DFT results

Calculations on Cr5 Pt1 (space group Cmmm, No. 65) with PET-OMat-S (machine-learned potential) yield a lowest zone-center optical phonon frequency (negative if imaginary) of 59.11 cm^-1.

Calculations on Hg2 Ni1 Rh1 (space group P4/mmm, No. 123) (constrained to the RhNiZn₂ lattice) with MACE-MPA-0 (machine-learned potential) yield a lowest zone-center optical phonon frequency (negative if imaginary) of 71.26 cm^-1.

Calculations on Ag1 I2 K2 O1 Rb1 (space group I4mm, No. 107) with N12 yield a lowest zone-center optical phonon frequency (negative if imaginary) of 10.79 cm^-1, an average high-frequency dielectric constant of 3.149, an orientationally averaged refractive index in the long-wavelength limit of 1.775 and an optical anisotropy Δn (n_e − n_o) of 0.115.

With HSE06, we obtain for Ag1 Si1 (space group Immm, No. 71) a lowest zone-center optical phonon frequency (negative if imaginary) of 28.65 cm^-1.

Calculations on Co1 Cu2 In1 (space group P4/mmm, No. 123) with GGA-PBEsol yield a lowest zone-center optical phonon frequency (negative if imaginary) of 124.0 cm^-1, a basal-plane ρ_e-ph at 300 K of 8.868 uOhm cm, a phonon contribution to the c-axis resistivity at 300 K of 18.55 uOhm cm, a λ_ep of 0.142 and an electronic mean free path at T = 300 K of 15.80 nm.

Experiment gives LiInS2 (Pna21) a refractive index of 2.1841 (single crystal, at 650 nm, least principal value, as-grown). Calculations on chalcopyrite lithium thioindate with GGA-PBEsol yield a lowest zone-center optical phonon frequency (negative if imaginary) of 82.65 cm^-1, an average high-frequency dielectric constant of 5.133, an orientationally averaged refractive index in the long-wavelength limit of 2.266 and an optical anisotropy Δn (n_e − n_o) of 0.069.

With MACE-MPA-0 (machine-learned potential), we obtain for ordered Sr₀.₅Ca₀.₅AgZnSi₂ (space group C222, No. 21) a lowest zone-center optical phonon frequency (negative if imaginary) of 61.20 cm^-1.

Experimentally, unstrained V2O5 (Pmmn) has an electronic permittivity of 4 and a refractive index of 2.42. With GGA-PBEsol, we obtain for alpha-vanadium pentoxide (biaxially strained by +1% in the (001) plane, cell otherwise fixed) a lowest zone-center optical phonon frequency (negative if imaginary) of 64.30 cm^-1, an average high-frequency dielectric constant of 5.452 and an orientationally averaged refractive index in the long-wavelength limit of 2.335.

With SevenNet-l3i5+D3(BJ) (machine-learned potential), we obtain for dehydroxylated pyrophyllite (Al₂Si₄O₁₁) (uniaxial ε_[010] = +1.5%, ε_⊥ = 0) a lowest zone-center optical phonon frequency (negative if imaginary) of 86.35 cm^-1.

With HSE06, we obtain for AlB2-type scandium diboride a lowest zone-center optical phonon frequency (negative if imaginary) of 426.1 cm^-1.

With GGA-PBEsol, we obtain for Ag1 F2 Na1 (space group P6₃/mmc, No. 194) a lowest zone-center optical phonon frequency (negative if imaginary) of 43.69 cm^-1, an average high-frequency dielectric constant of 2.940, an orientationally averaged refractive index in the long-wavelength limit of 1.714 and an optical anisotropy Δn (n_e − n_o) of -0.092.

Calculations on MoPt2-type VNi₂ (biaxially strained by -2.4% in the (001) plane, cell otherwise fixed) with PET-OMAD-S (machine-learned potential) yield a lowest zone-center optical phonon frequency (negative if imaginary) of 205.0 cm^-1.